According to r2SCAN meta-GGA, Au$_{2}$Bi$_{2}$CsKRb$_{2}$ [Pm] has a density of 6.000 g/cm³, a mean distance to the nearest neighbour of 3.175 Å, a lattice constant a of 6.513 Å, a lattice constant b of 7.141 Å, a lattice constant c of 7.330 Å and a β of the conventional cell of 110.4 °.
According to r2SCAN+D3(BJ), AsSeBr [P63mc] (remark: without LO-TO splitting) has a top optical phonon of 272 cm-1.
At the r2SCAN meta-GGA level, Cs$_{2}$I$_{6}$KLa [R3] (lattice parameters set to KLaTl$_{2}$I$_{6}$ values) shows a lowest optical phonon at the zone centre (negative if imaginary) of 11.57 cm⁻¹, a mean electronic relative permittivity of 3.147, a long-wavelength refractive index (mean over directions) of 1.774 and a birefringence (extraordinary less ordinary index) of -0.011.
According to PBE0, AsB3O6 [C2] has a calculated band gap of 6.91 eV.